Q: What does r²SCAN give for C at a vacancy of Al near Al on Hf's site in orthorhombic HfAl (space group Cmcm, No. 63) (remark: another form has nearly the same energy)?
A: The Δr(C, nearest ideal Al site) is 2.02 Å.